Simulation summary

* TiS₂I₂ (#2), 2D sheet, thickness of 2 layers: HSE06+D3 cleavage energy 0.17 J/m²
* La₂Ni₃AlGe₄ (#115): r²SCAN lattice constant a 4.164 Å, lattice constant c 10.20 Å
* alpha′-Ag₃In, Cu(In), on 1 of 8 sublattice sites: r2SCAN+SOC density of states within about 0.4 eV of the Fermi level 0.285 states/eV per atom
* wolframite-type gallium tantalate (#13): SevenNet-0 (machine-learned potential) energy of formation -2.46 eV per atom
* KCd2Zn2As3 (R-3m): r²SCAN energy of formation -0.37 eV per atom
* ScBi₂S₄Cl (#12), I(S) (next to 1 Bi and 2 Sc), on 1 of 12 sublattice sites: HSE06 calculated widest gap near the Fermi level 2.038 eV, calculated gap between filled and empty levels 0.000 eV
* MnFe₄Co (#156): r²SCAN density of states within about 0.4 eV of the Fermi level 1.303 states/eV per atom
* Ta2VO6 (C2/m), (010) surface, 5.6 Å film: GGA-PBEsol electron affinity 2.80 eV
* La₁₀Ge₃As₃ (#157), neutral Hᵢ, periodic cell with 48 atoms: HISS density of states within about 0.4 eV of the Fermi level 0.669 states/eV per atom
* La6CN2O3 (C2/m): HSE06 energy of formation -1.99 eV per atom
* Hf5Ti2C7 (C2/m), N substituting for C (site 2 of 4), 1 in 21: HSE12s density of states within about 0.4 eV of the Fermi level 0.095 states/eV per atom
* MnPt₃O₈, neutral V(O) (next to 1 Mn and 2 Pt) in a sheet, periodic cell with 36 atoms: r2SCAN+rVV10 (remark: not the ground state) electron affinity 6.34 eV
* Ag3AsO4 (P-1), neutral Ag vacancy (site 1 of 4), 32-atom cell: GGA-PBEsol calculated gap between filled and empty levels 0.000 eV
* CoPdP (#129), Mn(Co), on 1 of 8 sublattice sites: r2SCAN+rVV10 density of states within about 0.4 eV of the Fermi level 0.366 states/eV per atom
* Pt₂CuAl₃ (#115), Ge(Al) (next to 4 Pt), on 1 of 12 sublattice sites: HSE06 substitution energy 0.77 eV
* NbSi (P213), (001) surface, 10.0 Å film: HSE12s+SOC (remark: doubtful: it includes the strain energy of another functional's geometry) surface energy 2.15 J/m²
* Sc₄BiAs₂ (#11): optB88-vdW density of states within about 0.4 eV of the Fermi level 0.663 states/eV per atom
* MoCo₂, (001) slab, thickness ≈ 8 Å, indexed as {0001} in the underlying hexagonal cell, Al substituted for the outermost Co: r²SCAN density of states within about 0.2 eV of the Fermi level 0.794 states/eV per atom, spin polarisation near the Fermi level -21.48 %, largest spin moment on one atom 1.506 μB
* (110) RuNi₄Al₅ surface (#83), 13.6 Å thick layer: r²SCAN density of states within about 0.2 eV of the Fermi level 0.434 states/eV per atom
* (010) CsLiCdO₂ surface (#2), 5.6 Å thick layer: BLYP+D3(BJ) ionization potential 3.22 eV
* Sc3SiSe2 (Immm): r2SCAN+D3(BJ)-ATM+SOC density of states within about 0.2 eV of the Fermi level 0.322 states/eV per atom
* SrLaCu₂Sb₂ (#164), Ca(La), on 1 of 4 sublattice sites: r2SCAN+SOC substitution energy 0.62 eV
* SnBr2 (Pnma), neutral Br vacancy (2-fold site), 24-atom cell: r2SCAN+rVV10 mean outward shift of the defect site's first shell of neighbours -0.237 Å, largest shift of a host atom 0.257 Å
* (010) ordered Cd₀.₂₅Zn₀.₇₅Se₀.₅Te₀.₅ surface (#8), 10.5 Å thick layer: HSE06 calculated band gap 2.41 eV